Compound & System & Theory & Remark & Result \\
\hline
a C dangling bond (backed by three Si, a C adatom over a second-layer C) near the interface of SiO2 on the polar faces of 4H-SiC (model 2) & 0.4 Å into the amorphous SiO2 from interface 1, the Si face, (0001), of 4H-SiC against SiO2 & HISS & one site in one model; the same calculation in HSE06 missed its lab check & effective correlation energy U_eff at charge state 0 1.03 eV \\
polar orthorhombic (Pca21) ZrO2 with La on 6.25% of the cation sites and Nb on 6.25% of the cation sites & (001) film at -2% biaxial strain, one quasi-random Zr28La2Nb2O64 cell, single domain, axis 1 the long one and 3 along the polarization as counted from fluorite & r2SCAN+rVV10 & not checked against measurements & elastic constant C11 411 GPa; elastic constant C22 383 GPa; elastic constant C33 383 GPa; elastic constant C23 147 GPa; elastic constant C13 136 GPa; elastic constant C12 186 GPa \\
wurtzite GaN with Y on 25% of the cation sites & stress-free, one quasi-random Ga36Y12N48 cell, uniform polarization reversal through the layered hexagonal structure & DFT (PBEsol) & - & ferroelectric polarization P_s along c, half of the total reversal 2P_s 113.0 μC cm⁻² \\
reaction RuO(EtCp)* → RuO* + (EtCp)* on Ru(0001) & - & harmonic transition-state theory on rev-vdW-DF2 & this method missed its lab check on barriers; DFT didn't follow the whole path & log10(k_f/s⁻¹) at 200 °C 1.3; log10(k_f/s⁻¹) at 300 °C 3.2; log10(k_f/s⁻¹) at 400 °C 4.5; log10 of the reverse reaction rate per site in s⁻¹ at unit coverages and 300 °C 1.3 \\
beta-Si3N4 & vanadium incorporated on the silicon sublattice, overall spin moment 2 μB when the defect charge is -1, 3 μB when it is -2 & DD-r2SCAN & - & mass-weighted atomic displacement between the relaxed -1 and -2 charge states 1.17 amu^½ Å; max. atomic displacement, -1/-2 0.12 Å \\
bare m-ZrO2(-111) surface & ordered monolayer of the sulfonic acid C8H18O3S (R-SO3H → RSO3* + H*, R = octyl, H* on a surface anion), 2.25 × 10¹⁴ molecules/cm², 1 per cell & BEEF-vdW on rev-vdW-DF2 geometries & this kind of calculation missed its lab check; such changes were mostly too negative & change in work function after coating, taken as the vacuum-level step with band bending neglected -1.03 eV \\
gaseous MoHF4⁻ & anion of: tetrafluorohydridomolybdenum & ωB97M-V//ωB97X-D3(BJ) & - & ground state multiplicity M 3 \\
ring-opening reaction of cyclo[C(O)CCHCHCCHCHCH2]* to adsorbed CCHCHCCHCHCH2CO over Rh(211) & - & harmonic transition-state theory on RPBE//rev-vdW-DF2 & - & log10(k_f/s⁻¹) at 200 °C 9.7; log10(k_f/s⁻¹) at 300 °C 10.3; log10(k_f/s⁻¹) at 400 °C 10.7; log10 of the reverse rate constant in s⁻¹ at 300 °C 0.2 \\
amorphous SiO2 with 4.1 OH per nm² & reaction O-H* + MoOCl4 → O-MoCl4(OH)*, 1.45 nm² cell, gas at 10 Pa & transition-state theory on optB88-vdW//r2SCAN+rVV10 & r2SCAN+rVV10 missed its lab check on sticking probabilities; one patch of a glass that a learned potential made; the slab has a lower form; with estimated vibrations & log10 of the rate constant from the adsorbed state in s⁻¹ at 250 °C 6.4 \\
Cl_i in a-In-Zn-O (In:Zn = 5:1) & site average, E_F at the conduction-band edge, referenced to ½Cl2 & DD-PBE0 & a learned potential made the glass; not checked against measurements & formation energy in charge state -1 -0.70 eV \\
gaseous ZrFCl2⁻ & singlet, anion of: dichlorofluorozirconium & B2GP-PLYP-D3(BJ)//ωB97X-D3(BJ) & a ground state's spin is unsure & electronic energy of the triplet state with respect to the singlet state 0.24 eV \\
fluorinated wz-ZnO(10-10), 11.9 F nm⁻² & ligand transfer F* + AlCl(CH3)2 → Cl* + AlF(CH3)2, which hands Cl to a top Zn atom (originally bonded to 4 F and 1 O; already with 1 Cl in place of as many F), cell area 1.34 nm² & transition-state theory on rev-vdW-DF2//r2SCAN+rVV10 & r2SCAN+rVV10 missed its lab check on barriers; a higher saddle may lie on the way; a lower path may exist; the products lie above the transition state; the surface is metastable, as it has a lower form & log10 k (k in s⁻¹) at 150 °C, starting from the adsorbed state 11.0; log10 k (k in s⁻¹) at 250 °C, starting from the adsorbed state 11.3; log10 k (k in s⁻¹) at 350 °C, starting from the adsorbed state 11.5 \\